Formula & System & Functional & Remark & Initial-state part of the O 1s shift (relative to the substrate's own line) [eV] \\
\hline
unfunctionalized (0001) face of hexagonal La$_{2}$O$_{3}$ & surface O atom (bonded to 3 La, and to Ru of the adsorbate; 0.1 Å above the adsorbate-free surface's top heavy atom) beside intact adsorbed RuO4, 0.83 nm⁻² coverage & r2SCAN ΔSCF on r2SCAN+rVV10 geometries & its lab check passed, but had no case like this; the substrate's O line converged slowly & 0.57 \\